Simulation summary

interstitial C close to the interface of a nitrided SiO2 layer on 4H-SiC(11-20), depth 0.9 Å on the 4H-SiC side of interface 2, 1-C/2-Si bonded at q = +2, 4-fold Si bonded at q = -2 by TASK (remark: one site in one model; the defect moves or rebonds away from this site; its depth differs with its charge; the same calculation in HSE06 missed its lab check) -> effective correlation energy U for defect charge q = +1 1.37 eV